Simulation summary

[hybrid DFT (HSE06)] Mg8La, (110) film, about 14 Å thick ({100} on the underlying cubic axes), with In for the outermost Mg: density of states N(E) averaged over approximately E_F ± 0.2 eV = 0.473 states/eV per atom
[r2SCAN+SOC] Al3N2As (P6_3mc), Zn-on-Al substitution (ZnAl) (next to 4 N), 1/24 substitution: density of states N(E) averaged over approximately E_F ± 0.4 eV = 0.071 states/eV per atom
[hybrid DFT (HSE06)] Sc10Ga3Sb3 (P-62m), neutral Sc monovacancy (VSc) (next to 3 Ga, 3 Sb and 8 Sc), 32-atom simulation cell: density of states N(E) averaged over approximately E_F ± 0.4 eV = 0.463 states/eV per atom
[DFT (r2SCAN)] Ti3AuN (Cmcm), C-on-N substitution (CN), 1/6 substitution: energy of substitution = 1.89 eV